DFT results

α-cristobalite SiO$_2$(101) slab bearing 4.9 single silanols (≡Si-OH) per square nanometer of surface, band of the symmetric C-H stretch of CH3 bonded to C (4 modes per cell) at the reacting site after the step O-SiMe3* + [AlMe2(OiPr)]2 → O-Al2Me3(OiPr)2* + SiMe4 (earlier: SiMe3(NMe2) binds at O-H and loses NMe2 as HNMe2), 1.6 nm² cell; rev-vdW-DF2 (remark: such values missed their lab check in r2SCAN+rVV10; the product may have lower forms); harmonic wavenumber (intensity-weighted mean) 2940 cm-1